Simulation summary

gas-phase dissociative ionization e⁻ + ZrCl4(SMe2) → ZrCl4⁺ + Me2S + 2 e⁻ / B2GP-PLYP-D3(BJ)//ωB97X-D3(BJ) (remark: not checked against measurements) / thermochemical threshold energy at 0 K 12.17 eV
amorphous In-Ga-Zn oxide (In:Ga:Zn = 4:1:1), O atom (neighbours In at 2.02 Å (which has 5 O), In at 2.06 Å (6 O), In at 2.20 Å (6 O)), defect-free, quenched sample 1, 1 eV broadening, energy scale calibrated to ZnO's measured peak / r2SCAN with a full core hole (remark: not checked against measurements; a learned potential made the glass) / peak cross-section of the O K-edge absorption (1st of 2 peaks) 0.81 Mb / peak cross-section of the O K-edge absorption (2nd of 2 peaks) 0.77 Mb